When an F atom (bonded to Al; one of 3 alike) of gaseous aluminium trifluoride (AlF3) (isolated molecular species) is calculated with all-electron r²SCAN ΔSCF on r²SCAN+rVV10 geometries (remark: its lab check passed, but lacked some of these elements), the F 1s core-electron binding energy shift (ΔCEBE) relative to F bound to H in an isolated HF molecule is -1.18 eV.
We ran LAK on r²SCAN geometries on a Ga atom (bonded to 4 O; 2.37 Å from the defect) at interstitial H (charge -1; as H on metal; nearest metals In at 1.8 Å, Ga at 2.4 Å, Ga at 2.9 Å, In at 2.9 Å and Zn at 3.0 Å) in amorphous InGaZnO_x (In/Ga/Zn molar ratio 3/2/1) (remark: such values missed their lab check; a learned potential made the glass; usually not the lowest form at this charge) and found that its ⁷¹Ga C_Q is -29.5 MHz.
When a surface O atom (bonded to 3 Mo, and to W of the adsorbate; level with the adsorbate-free surface's top heavy atom; one of 2 alike) beside reacted WCl5 (split into Cl4W (on Mo and O) and Cl (on Mo)) on Mo(110)-(2×1)-O (θ = 1/2, 3-fold hollow sites) (0.89 nm⁻² coverage) is calculated with RPBE ΔSCF on r²SCAN+rVV10 geometries (remark: its lab check passed, but had no case like this; other products may be lower), the O 1s core-level binding energy relative to EF (calibrated against one experimental peak) is 530.93 eV.
When a Ga atom (bonded to 4 O at 1.79 to 1.89 Å) in amorphous Ga-Zn mixed oxide with a molar Ga-to-Zn ratio of 1:1 (no defects, quench #3) is calculated with LAK on r²SCAN geometries (remark: such values missed their lab check; a learned potential made the glass), the ⁷¹Ga C_Q is -11.9 MHz.